an AlNaSi(100) slab (P4/nmm) (16.4 Å slab) was studied in DFT (PBEsol), where its mean nearest-neighbor separation equals 2.710 Å, its film thickness (nucleus to nucleus) equals 14.42 Å and its closest atom–atom distance equals 2.442 Å. Within DFT (PBEsol), a (010) film of PtGe (about 7 Å thick) is found to have a density of states N(E) averaged over approximately EF ± 0.2 eV of 0.425 states/eV per atom.